Simulation summary

When Mo(OH)Cl4 adsorbed on Mo(321) is calculated with r2SCAN+rVV10//rev-vdW-DF2 (remark: the same calculation in rev-vdW-DF2 missed its lab check; some starts fell apart, so it may be short-lived), the formation energy (against Mo(s), HCl(g), H2O(g) and H2(g)) is -8.09 eV.

We ran HISS + one-dimensional multiphonon theory with HSE06 coupling on a P_Ga center in GaAs (gallium arsenide) (overall spin moment 1 μB when the defect charge is +1, 0 μB when it is 0, metastable arrangement when it is 0) (remark: the same atoms are lower as another defect; from an extrapolated curve; other routes probably dominate; such values missed their lab check badly, and real capture can be far faster) and found that its direct multiphonon capture cross-section at 300 K (electron capture at charge +1) is 2.7e-16 cm².

We ran r2SCAN-D4/SMD//B3LYP-D4 on the aqueous-phase reaction of HF with SiF3-SiH3 (Si cluster model) that breaks the Si-Si bond (explicit solvation by 3 further H2O, 1 mol dm⁻³ etchant, by an associative mechanism) (remark: this method missed its lab check) and found that its Gibbs energy of the reactant complex relative to the separated reactants (25 °C) is 22.1 kJ/mol, its Gibbs energy of the first transition state relative to the separated reactants (Si-F forms and 2 H transfers, 25 °C) is 22.9 kJ/mol, its Gibbs energy of the intermediate relative to the separated reactants (adduct, 25 °C) is 4.1 kJ/mol, its Gibbs energy of the second transition state relative to the separated reactants (Si-O forms, Si-Si breaks and H transfer, 25 °C) is 94.1 kJ/mol and its Gibbs energy of the product complex relative to the separated reactants (25 °C) is -104.0 kJ/mol.

We ran r2SCAN+rVV10 on a substrate-free HfO2 film 6 cation layers thick, cut parallel to the (-111) plane of the monoclinic P21/c crystal (bare, doped with 1 Al for Hf and 1 F for O per 44 Å² cell, dopants in the outermost cation layer) (remark: not checked against measurements) and found that its solution energy (taking up corundum and HF and giving off monoclinic HfO2 and H2O) is -0.584 eV per Al and its change on doping in the vacuum-level step (face near the dopants minus far face) is -0.08 eV.

When CNH(a) → NH(a) + C(a) on the Si-terminated (111) face of the C54 polymorph of TiSi2 is calculated with harmonic transition-state theory on RPBE//rev-vdW-DF2 (remark: the surface itself rearranges), the log10 of the forward rate constant in s⁻¹ (200 °C) is 7.8, the log10 of the forward rate constant in s⁻¹ (300 °C) is 8.8, the log10 of the forward rate constant in s⁻¹ (400 °C) is 9.5 and the log10 of the backward rate constant in s⁻¹ (300 °C, per site at unit coverages) is -0.6.

When the gas-phase reaction La(NEtMe)3 + NH3 → La(NH2)(NEtMe)2 + HNEtMe is calculated with transition-state theory on ωB97M-V//PBE0-D3(BJ) (remark: not checked against measurements; the saddle lies below the separated products; the reactants first form a complex; the barrier from the reactants' complex may be much higher), the log10 of the rate per molecule in s⁻¹ under 100 Pa of the co-reactant (200 °C) is 6.4, the log10 of the rate per molecule in s⁻¹ under 100 Pa of the co-reactant (300 °C) is 5.7 and the log10 of the rate per molecule in s⁻¹ under 100 Pa of the co-reactant (400 °C) is 5.2.

We ran rev-vdW-DF2 on the formation of Mo(PF3)* and N* from MoN(PF3)* on the Mo/N-terminated β-Mo2N(001) slab and found that its Mo-N distance in the transition state (breaking bond) is 2.69 Å, its magnitude of the transition state's imaginary frequency (rigid slab) is 30 cm-1, its net Bader charge on the adsorbate in the transition state is -1.41 e and its zero-point correction to the forward barrier is -0.05 eV.

When a C atom (bonded to 3 H and C; C-C 1.50 Å) of gaseous N,N'-dimethyl-2,4-pentanediimine (enamine) (Hnacnac) (isolated molecule) is calculated with HSE06 ΔSCF on r2SCAN+rVV10 geometries, the core-level C 1s binding energy (from the vacuum level, calibrated to one measured line) is 290.73 eV and the core-level C 1s binding-energy shift (relative to C bonded to 4 H in gaseous CH4) is -0.11 eV.